ScPd6Bi (space group P4/mmm)
functional: PBEsol+DMFT
largest persistent d-electron local moment in the paramagnet: 0.008 Bohr magnetons
instantaneous d-shell moment (maximum over sites): 0.663 Bohr magnetons
quasiparticle mass renormalisation: 1.024

D022 Al₃Nb, cobalt substituting for aluminum (site 2 of 2), 1 in 27
functional: r²SCAN
lattice parameter along the a axis: 3.823 Å
c-axis lattice parameter: 8.597 Å
avg. dopant–NN distance (12 neighbors): 2.764 Å
relative change in mean atomic volume: -0.377 %

CrPdAu2 (space group P4/mmm)
functional: SevenNet-l3i5 (machine-learned potential)
remark: doubtful: it relaxed to a cell whose proportions differ from the given one's by over 8%
bulk modulus B0: 138 GPa

Bi₂In₂CuAg (space group F222, no. 22), (110) surface, 7.2 Å film
functional: GGA-PBEsol
WF: 4.13 eV

Au₄Ba₂SiGeS₄Se₄ (space group P2, no. 3)
functional: TASK
E_onset (α = 10 μm⁻¹): 3.521 eV
reflectance at 589 nm: 18.69 %
refractive index at 589 nm: 2.523
k (589 nm): 0.006
refractive index at 193 nm: 2.312
k (193 nm): 1.466

Sr₃BaSeTe₃ (space group Amm2, no. 38)
functional: GGA-PBEsol
harmonic mean of the directional hole effective masses: 0.388 m_0
shear modulus (VRH average): 21.88 GPa
Young's modulus (Voigt–Reuss–Hill average): 54.73 GPa
energy relative to the composition-weighted average of Ba₄SeTe₃ and Sr₄SeTe₃ in their Cmmm forms: 4.505 meV atom⁻¹
Poisson's ratio (Voigt–Reuss–Hill average): 0.251
longitudinal sound speed in the polycrystalline material: 3.635 km/s

K₂CsI₃ (space group I4/mmm, no. 139)
functional: HSE
computed band gap Eg: 4.78 eV

Au₂RbPSe₄ (space group I222, no. 23), (010) surface, 8.0 Å film
functional: GGA-PBEsol
EA: 3.51 eV

Ge3N4 (space group I41/amd), Co substituting for Ge (4-fold site), 1 in 12
functional: GGA-PBEsol
remark: doubtful
substitutional energy: 3.08 eV

Mn₅Ta (space group Cmmm, no. 65)
functional: PBEsol+DMFT
largest persistent d-electron local moment in the paramagnet: 1.638 Bohr magnetons
instantaneous d-shell moment (maximum over sites): 2.516 Bohr magnetons
quasiparticle mass renormalisation: 2.611

SrLaPt2P2 (space group P-3m1), (11-20) surface, 6.2 Å film
functional: r²SCAN
computed band gap Eg: 0.00 eV

GaNiFe₂ (space group I4/mmm, no. 139), (100) surface, 5.2 Å film
functional: GGA-PBEsol
mean nearest-neighbour (NN) spacing: 2.433 Å
extent of the slab's atomic coordinates along the surface normal: 3.558 Å
shortest nearest-neighbor distance: 2.402 Å

VNbCSn (space group P6̄m2, no. 187), (112̄0) surface, 7.9 Å film
functional: r²SCAN
average DOS within approximately ±0.2 eV of the Fermi level: 0.716 states/eV per atom

K₃F₂Br (space group Immm, no. 71), (010) surface, 13.1 Å film
functional: HSE
computed band gap Eg: 4.86 eV

Ba6In4O10TeSe (space group I4/mmm)
functional: HSE
ΔHf: -2.16 eV per atom

Pt8Ge (space group I4/mmm), (110) surface, 11.7 Å film
functional: vdW-DF3-opt2
remark: doubtful: it includes the strain energy of another functional's geometry
E_surf: 2.21 J m-2